IrCoCu2Al6 (P-3m1, #164), ordered, space group P-3m1, 0% unlike pairs / DFT-r2SCAN / volumetric mass density: 6.154 g cm⁻³ / average nearest-neighbor distance ⟨dNN⟩: 2.440 Å / a-axis length: 4.097 Å / c lattice constant: 20.05 Å
SnY4S7 (P-3m1, #164), pressure: 1.5 GPa / optPBE-vdW / theoretical minimum vertical band gap: 1.613 eV
Sr2PtCoSi2 (P-4m2, #115), +1.6% equibiaxial strain in (001), other strain components zero / DFT-PBEsol / density of states within about 0.2 eV of the Fermi energy: 0.638 states/eV per atom / mean in-plane stress σ∥ (positive = tensile): 1.665 GPa
RbOsOBr4 (C2/m, #12), in the unit cell of KOsOBr4 / r²SCAN+D3(BJ) / theoretical E_gap: 0.00 eV
Hf3S4SeTe (P3m1, #156) / N12 / density of states within about 0.2 eV of the Fermi energy: 0.213 states/eV per atom
MoTa2Nb4 (C2/m), at 3 GPa / PET-MAD-S 1.6 (machine-learned potential) / atomic volume: 17.5 Å³ per atom
Hf4ZrSe10, sheet, biaxially strained in plane by +1.5% / DFT-r2SCAN / average nearest-neighbor distance ⟨dNN⟩: 2.688 Å / vertical height h between the lowest and highest atoms: 3.062 Å / smallest first-neighbour distance of zirconium: 2.709 Å / distance from Zr to its farthest first-shell neighbor: 2.710 Å
CdMoIr2 (P4/mmm, #123) / PET-MAD-S 1.6 (machine-learned potential) / formation energy per atom: -0.11 eV/atom
NbCo2 (P63/mmc, #194), uniaxial [0001] strain of -1% / DFT-HSE06 / total magnetic moment per atom: 1.59 μB/atom
HfCuIr2Co2Al2 (P-4m2), +1.5% biaxial strain in the (001) plane / DFT-PBEsol / density of states within about 0.2 eV of the Fermi energy: 0.376 states/eV per atom / elastic strain energy: 4.500 meV per atom / mean in-plane stress σ∥ (positive = tensile): 3.863 GPa
Au2AsBi (I-42d) / DFT-PBEsol / atomic volume: 24.3 Å³ per atom
Nb2MoIr (Fm-3m, #225) / DFT (LDA) / formation energy per atom: -0.28 eV/atom
Gd2WO6 (I-42m, #121) / DFT-PBEsol / total magnetic moment per atom: 1.56 μB/atom
Nb3Mo13 (Amm2), -0.8% biaxial strain in the (001) plane / DFT-PBEsol / atomic volume: 15.6 Å³ per atom
α-Mg2V2O7 (P21/c, #14), -3% axial strain along [010] at fixed cross-section / DFT-PBEsol (remark: without LO-TO splitting) / highest optical phonon frequency at Γ: 998 1/cm
MgZn5S6 (C222, #21), in the unit cell of MgCd5S6 / DFT-PBEsol / electron effective mass: 0.14 m₀
CsPtF6 (R-3m, #166), -3% axial strain along [1-100] at fixed cross-section / WC / elastic strain energy: 2.488 meV per atom / σ (uniaxial, tension positive): -1.867 GPa
ScAuAl (P-62m, #189) / DFT (LDA) / density of states within about 0.2 eV of the Fermi energy: 0.347 states/eV per atom
TiWCo4Ag2 (P-4m2, #115) / DFT-HSE06 / atomic volume: 12.8 Å³ per atom
C4H5BrN2O (P-1, #2), pressure: 2 GPa / r²SCAN+D4 (remark: doubtful) / electron effective mass: 2.55 m₀
Re2Ir3Zn (P4/mmm, #123) / optB88-vdW (remark: doubtful: it includes the strain energy of another functional's geometry) / formation energy per atom: -0.21 eV/atom
MnFe3B4 (Pmm2) / DFT-PBEsol / atomic volume: 7.8 Å³ per atom
RaCaScNbO6 (F-43m, #216) / DFT-r2SCAN / atomic volume: 13.7 Å³ per atom
Au7Pt2 (P-31m) / OFR2 (remark: doubtful: it includes the strain energy of another functional's geometry) / formation energy per atom: 0.02 eV/atom